{"formula": "(100)-oriented ordered InSe₀.₅S₀.₅ surface", "sg": "Pmn2₁", "case": "d_slab = 4.0 Å", "xc": "HSE06@PBE", "computed bandgap energy [eV]": 1.9}
{"formula": "delta′-NbN", "sg": "P63/mmc", "case": "(10-10) surface, 10.3 Å film", "xc": "DFT (PBE)", "mean NN distance [Å]": 2.170, "film thickness measured between the outermost atomic centers [Å]": 9.075, "separation of the closest pair of atoms [Å]": 2.134}
{"formula": "PtPdSi", "sg": "I-4m2", "case": "Cu substituting for Pd, 1 in 8", "xc": "DFT (PBE)", "electronic density of states near the Fermi level (within about 0.4 eV) [states/eV per atom]": 0.416}
{"formula": "CoCu2", "sg": "I4/mmm", "case": "(100) surface, 6.1 Å film", "xc": "WC", "electronic density of states near the Fermi level (within about 0.2 eV) [states/eV per atom]": 0.860, "spin polarization near the Fermi level [%]": -60.32, "largest on-site spin moment [Bohr magnetons]": 1.723}